Fe(i) diffusion in Ti3SiC2 (P63/mmc, #194) was studied in optB86b-vdW on r2SCAN geometries, where its magnetic moment of the iron atom in the minimum-energy configuration equals 0 μB.

Within r2SCAN meta-GGA, S on N's site next to a vacancy of Ga in wurtzite GaN (P63mc) (charge -2, Cs symmetry, local vibrational mode: the 2nd highest of 4, in a phonon gap) (remark: its lab check passed, but had no case like this) is found to have a harmonic frequency of 401 cm-1 and an ω_harm (³²S → ³⁴S at the defect S atom) of 396 cm-1.

MgZnO2 (Pmc21) with Hf on 3.12% of the Mg sites (6.6×10²⁰ cm⁻³) (ordered alloy, periodic array of neutral dopants, at the undoped r2SCAN lattice, site symmetry m) was studied in r2SCAN meta-GGA (remark: not checked against measurements), where its average first-shell distance around hafnium equals 1.962 Å, its d_min(Hf–NN) equals 1.959 Å, its longest Hf nearest-neighbor bond length equals 1.965 Å, its displacement of the Hf atom from its ideal lattice site equals 0.09 Å and its mean undoped-host bond length at the substitution site equals 1.964 Å.

Within RPBE//rev-vdW-DF2, SiH2Cl2 adsorbed on Si-terminated PtSi(011) (axes b < a < c) precovered with 6.3 Cl per nm² (1.58 nm² surface supercell) (remark: the same calculation in rev-vdW-DF2 missed its lab check on clean surfaces; the surface itself rearranges) is found to have a surface binding energy of the adsorbate, Eb (negative if bound) of 0.23 eV and a change in E_ads with respect to the pristine surface (positive = less strongly bound) of 0.00 eV.

Within PBEsol ΔSCF on r2SCAN+rVV10 geometries, a Zr atom (in C6H17N3Zr; bonded to 3 N, and to 2 O of the surface) of the adsorbed product of the step O-Zr(NMe2)3* + H → O-Zr(NMe2)2(NMeCH2)* + H2 (earlier: Zr(NMe2)4 binds at O-H and loses NMe2 as HNMe2) on α-cristobalite SiO2(101) surface with 4.9 single silanol groups per nm² (0.61 nm⁻² coverage) (remark: its lab check passed, but had no case like this; its calibration, in a metal, may not carry over; the product may have lower forms; less sure for a transition metal in a compound) is found to have a binding energy Eb of the zirconium 3d5/2 level with respect to the vacuum level of the surface without adsorbates (calibrated to one measured line) of 185.47 eV.

Within PBEsol on HSE06 geometries, the point defect Mn(Zr) in m-ZrO2 (charge +1, spin 2, about C1 symmetry, nucleus: O with 1 Mn at 1.83 Å and 2 Zr at 2.13 to 2.20 Å, 1.83 Å from the atom with the most spin) is found to have a ¹⁷O A_iso of -2.07 MHz, an axial component of the ¹⁷O hyperfine tensor, (A∥ − A_iso)/2 of -6.27 MHz, a ¹⁷O nuclear quadrupole coupling e²Qq/h of -2.87 MHz and an integrated spin magnetization in the atom's Voronoi volume of 0.194 electrons.

a near-interface F-decorated C_Si defect in the polar-face SiO2/4H-SiC stack (depth 3.2 Å in the 4H-SiC, SiO2 on Si-face (0001), interface 1) was studied in r2SCAN meta-GGA (remark: one site in one model; shallow levels aren't counted; includes a wider rearrangement of the stack; its depth differs with its charge), where its lowest-formation-energy charge state with the Fermi level at the valence band edge of 4H-SiC equals 3 e and its stable charge q for a Fermi energy at the 4H-SiC conduction-band edge equals -1 e.

Within rev-vdW-DF2 on r2SCAN+rVV10 geometries, the reaction C=C + HBr → C(Br)-CH of one molecule with one C=C bond in hydrogenated amorphous carbon (a-C:H) with 36% H (modelled as C96H54) (at one 1.34 Å bond picked for a low transition state, with the attacked C bonded to 3 C, and the double bond's other C to 1 H and 2 C at angles of 119° and 126° to the bond) (remark: barely checked against measurements; the glass is a bond-switching model; probably about 0.2 eV too low, to judge by coupled cluster on molecules) is found to have a reaction barrier measured from the free molecule and the empty glass of 0.51 eV.